## RaRhP (space group P213), (100) surface
r²SCAN results
γ$_{surf}$: 0.84 J/m^2

## β-LiGaO$_2$(110) surface
r²SCAN results
remark: may be polar
γ$_{surf}$: 1.57 J/m^2